First-principles data

Al2ZnTi5 (C2/m, No. 12), substitutional Cd impurity at the Al site, 1 in 8 / r²SCAN+rVV10+SOC / density of states within about 0.4 eV of the Fermi level: 0.945 states/eV per atom
BiAgMg (P4/nmm, No. 129) / DFT-LDA / density of states within about 0.4 eV of the Fermi level: 0.228 states/eV per atom